DFT results

| Formula | Space group | System | Theory | Remark | Surface formation energy [J/m2] |
|---|---|---|---|---|---|
| Cs24Pr7LuO24 (110) surface | Cm, monoclinic | - | DFT-r2SCAN | may be polar | 0.31 |
| ScMn6Ga2Ge4 | P-6m2 | (10-11) surface | DFT-r2SCAN | - | 1.34 |
| Hf3Ta2Ge3 (21-30) surface | P63/mcm, hexagonal | - | DFT-r2SCAN | - | 2.30 |
| Zr2W3Si4 (010) surface | Pnma, orthorhombic | - | DFT-r2SCAN | - | 1.99 |
| SrAg9Ga2 | I41/amd | (112) surface | DFT-r2SCAN | - | 0.91 |
| KSbP2S6 (10-2) surface | P21, monoclinic | - | r2SCAN+rVV10 | - | 0.26 |
| HfAg | P4/nmm | (001) surface | DFT-r2SCAN | - | 1.29 |
| MgZn2Te3 (010) surface | Imm2, orthorhombic | - | DFT-r2SCAN | - | 0.30 |